[r2SCAN + Landauer transport] asymmetric 45.0° grain boundary (4 -4 1)/(-1 -14 10) (Σ99) in CsCl-type RuAl (remark: this method missed its lab check on pure metals' clean boundaries): specific resistance = 1.41 fΩ m², mean electron reflection probability = 65.8 %, Landauer conductance per area = 0.4654 ×10¹⁵ S/m²
[harmonic transition-state theory on rev-vdW-DF2] elementary step CH2CH* + * → C2H2* + H* on NiSi2(111) with Si termination (remark: this method missed its lab check on barriers): log10 of the forward rate constant in s⁻¹ (200 °C) = -1.0, log10 of the forward rate constant in s⁻¹ (300 °C) = 1.2, log10 of the forward rate constant in s⁻¹ (400 °C) = 2.8, log10 of the backward rate constant in s⁻¹ (300 °C, per site at unit coverages) = 5.0
[LAK on r2SCAN geometries] low-density a-InGaZnO4 (ρ = 5.24 g/cm³), O atom (bonded to 2 In and 2 Zn; 3.75 Å from the defect) at an O vacancy (charge +2; the missing O was bonded to 1 In, 1 Ga and 1 Zn; nearest metals In at 2.6 Å, Zn at 2.9 Å and Zn at 3.4 Å) (remark: such values missed their lab check; a learned potential made the glass; includes a lasting rearrangement of the glass): quadrupole coupling C_Q of ¹⁷O = 2.98 MHz
[RPBE] Σ = 9 (552)_1/(-1-12)_2 asymmetrical tilt boundary about [1-10] in f.c.c. aluminum (remark: the same calculation in r2SCAN missed its lab check): grain boundary energy = 0.454 J/m²
[r²SCAN] an extra Ga atom in amorphous sp²-bonded BN, charge +3, mean over cells' lowest sites (remark: the glass is a bond-switching model; charge or spin leaves the guest in some cells; an electronic state is unsure): Bader charge of Ga = 1.40 e, net spin moment = 0 μB
[ωB97M-V//ωB97X-D3(BJ)] gas-phase ion-pair formation e⁻ + SiH3(NEtMe) → SiH2(NEtMe)⁺ + H⁻ + e⁻ (remark: not checked against measurements): thermochemical threshold energy at 0 K = 9.15 eV
[r²SCAN] Ga-site-doped InGaZnO4 (R3m, Ti/(Ti + Ga) = 4 at.%, N_Ti = 4.9×10²⁰ cm⁻³), crystal with separate Ga and Zn layers, neutral dopants in a periodic supercell, undoped r2SCAN lattice parameters, without SOC (remark: not checked against measurements): Fermi level above the conduction band edge (undoped host with as many electrons in rigid bands) = 0.788 eV, density of states at the Fermi level (undoped host with as many electrons in rigid bands) = 1.1e+21 per eV per cm³
[r2SCAN on HSE06 geometries] 4H-SiC (#186), C_i–H_i, 4H polytype, charge 0, spin 1/2, about Cs symmetry, nucleus: C with 1 C at 1.40 Å and 2 Si at 1.77 to 1.78 Å, part of the defect and with the most spin: net spin on the atom (in its Voronoi cell) = 0.590 electrons
[r2SCAN+rVV10] wz-AlN with a cation-site Lu concentration of 33.3%, (0001) layer biaxially strained by +2%, one Al32Lu16N48 quasirandom cell, no configurational averaging: volume per cation site = 24.66 Å³, c/a ratio = 1.478, mean internal parameter u = 0.4032, mean in-plane stress (positive if tensile) = 5.3 GPa
[B3LYP-D4/C-PCM with 12 explicit outer waters] [Bi(C2H5NO2)(OH)(H2O)3]²⁺(aq), pentagonal pyramidal, singlet, ligand bound by 2 carboxyl O, protonated at amine N; ligand, in any protonation state: glycinate: mean bond length from Bi to the ligand's carboxyl O = 2.611 Å, mean bond length from Bi to hydroxide = 2.147 Å, mean bond length from Bi to water = 2.440 Å, number of hydrogen bonds donated to the outer waters = 10, number of hydrogen bonds accepted from the outer waters = 4
[rev-vdW-DF2//r2SCAN+rVV10] NH2/NH-terminated amorphous Si3N4 (4.3 NH2/nm², 4.3 NH/nm²), reaction N-H* + Hf(NEtMe)4 → N-Hf(NEtMe)3* + HNEtMe (Hf(NEtMe)4 = tetrakis(ethylmethylamido)hafnium) at a full inhibitor layer of acetylacetone (enol) (bound by Hacac + NH2* → C5H7O2* + NH3; 3.4 per nm²), less one molecule per cell,, 1.16 nm² of surface per supercell (remark: not checked against measurements; its edge-sharing tetrahedra may be unusually reactive; one patch of a glass that a learned potential made; the slab has a lower form): reaction energy (from the separated reactants to the adsorbed products) = 1.74 eV, reaction energy (from the separated reactants to the separated products) = 1.30 eV
[B2GP-PLYP-D3(BJ)//ωB97X-D3(BJ)] the gas-phase dissociative electron attachment e⁻ + B(SH) → B⁻ + SH (remark: not checked against measurements): thermochemical threshold energy at 0 K = 3.77 eV
[rev-vdW-DF2] Ru(CH2C(CH)CH2)(CO)3/Ru(10-15) (remark: this method missed its lab check; some starts fell apart, so it may be short-lived): formation energy (against Ru(s), CH4(g), H2O(g) and H2(g)) = 5.48 eV
[r²SCAN] amorphous In-Ga oxide (In:Ga = 3:1), In atom (bonded to 5 O; 3.79 Å from the defect) at interstitial H (charge +1; as a hydroxyl; nearest metals Ga at 2.5 Å, In at 2.7 Å, Ga at 2.9 Å, Ga at 3.2 Å and In at 3.2 Å) (remark: such values missed their lab check, which had only other elements; a learned potential made the glass): quadrupole coupling C_Q of ¹¹⁵In = -163 MHz, field-gradient asymmetry η = 0.42
[CCSD(T)//ωB97X-D3(BJ)] removal of OH from gaseous MnO(OH) to leave MnO (remark: not checked against measurements): bond dissociation energy at 0 K = 3.74 eV
[r2SCAN-D4/SMD//B3LYP-D4] the aqueous cleavage of the Si-O bond of Si(CH=CH2)(OH)2-OSiH3 (a cluster model of a low-k film or a silane's monolayer) by OH⁻, 3 further explicit waters, etchant at 1 mol/L, associative path (remark: this method missed its lab check): Gibbs energy barrier at 25 °C (largest rise from the reactants or any minimum reached first) = 56.4 kJ/mol, log10 of the Eyring rate per bond in s⁻¹ (25 °C, 1 mol/L of etchant) = 2.9